Computed values

According to r²SCAN ΔSCF on r²SCAN+rVV10 geometries, a surface Hf atom (bonded to 6 O, and to Cl of the adsorbate; 1.3 Å below the adsorbate-free surface's top heavy atom; one of 4 alike) beside reacted PCl3 (split into Cl2P (on Hf and O) and Cl (on Hf)) on pristine (-111) facet of m-HfO2 (coverage 0.76 per nm²) (remark: its lab check passed, but had no case like this; its calibration, in a metal, may not carry over; other products may be lower; less sure for a transition metal in a compound) has an EB(Hf 4f7/2) (adsorbate-free surface E_vac = 0, calibrated to one experimental line) of 21.71 eV.